r2SCAN+rVV10 on rescaled r2SCAN geometries gives the bound I–vacancy pair, with the vacancy on the Ta site, in N1 Ta1 (P-6m2, No. 187) (remark: not checked against measurements; the small cell strains the interstitial, raising its energy) a log₁₀ cv for 50% I trapping at 100 °C (cv in vacancies per host atom) of -145.9, a log₁₀ cv for 50% I trapping at 400 °C (cv in vacancies per host atom) of -81.0 and a log₁₀ cv for 50% I trapping at 800 °C (cv in vacancies per host atom) of -50.9. RPBE on rescaled r2SCAN geometries gives I trapped at a vacancy of Al in RhAl (Pm-3m) (remark: not checked against measurements; the small cell strains the interstitial, raising its energy) a log₁₀ cv for 50% I trapping at 100 °C (cv in vacancies per host atom) of -91.2, a log₁₀ cv for 50% I trapping at 400 °C (cv in vacancies per host atom) of -50.5 and a log₁₀ cv for 50% I trapping at 800 °C (cv in vacancies per host atom) of -31.6.